Simulation summary

MnAgAl2 in P4/mmm, No. 123; PW91; net magnetic moment 0.5 μB/atom